Relaxed structures from a DFT study of the gas-phase ligand exchange Ru(Me-amd)2(CO)2 + SiH(CH3)3 → RuH(Me-amd)(CO)2 + Si(CH3)3(N(C(CH3)(NCH3))(CH3)); Me-amd: N,N'-dimethylacetamidinate

They can include metastable forms and fragments. Learned potentials proposed many of the starting structures.

The products' complex (13 C, 28 H, 4 N, 2 O, 1 Ru and 1 Si atoms, singlet), relaxed in ωB97X-D3(BJ):
49
pbc="F F F"
Ru 0.956 0.995 -1.334
C -0.382 2.646 0.883
H 0.185 3.323 0.236
H -1.45 2.789 0.655
H -0.202 2.939 1.931
N 0.041 1.268 0.629
C -0.504 0.336 1.332
C -1.661 0.636 2.26
H -1.371 1.423 2.972
H -1.971 -0.243 2.834
H -2.526 1.017 1.694
N -0.038 -0.96 1.28
C -1.026 -2.032 1.383
H -1.911 -1.801 0.772
H -0.591 -2.957 0.978
H -1.349 -2.243 2.418
C -1.668 3.024 -2.414
H -1.725 3.127 -3.514
H -2.697 3.114 -2.016
H -1.102 3.89 -2.04
N -1.004 1.814 -1.997
C -1.499 0.606 -2.168
C -2.825 0.289 -2.813
H -2.658 -0.123 -3.822
H -3.369 -0.473 -2.234
H -3.458 1.18 -2.907
N -0.663 -0.333 -1.733
C -0.805 -1.731 -2.044
H -0.58 -1.959 -3.105
H -0.096 -2.306 -1.432
H -1.819 -2.118 -1.832
C 2.234 2.306 -1.009
O 3.041 3.101 -0.8
C 1.634 0.684 -3.025
O 2.054 0.452 -4.069
C 1.502 -2.446 3.24
H 2.513 -2.731 3.576
H 0.93 -3.377 3.102
H 1.03 -1.872 4.053
Si 1.627 -1.428 1.664
H 2.048 -0.021 -0.805
C 2.664 0.065 2.063
H 2.172 0.682 2.832
H 3.626 -0.278 2.476
H 2.86 0.692 1.186
C 2.341 -2.556 0.361
H 3.344 -2.886 0.676
H 2.426 -2.062 -0.616
H 1.722 -3.461 0.246
